Calculated properties

compound	symmetry	case	theory	activation energy for silver migration by the vacancy mechanism along the most favourable path, from a machine-learned interatomic potential [eV]
tetragonal MgAg$_{2}$GeTe$_{4}$	I$\bar{4}$	ion: Ag, by: vacancy, directions: 1	a learned potential (on structures that it relaxed and DFT didn't)	0.57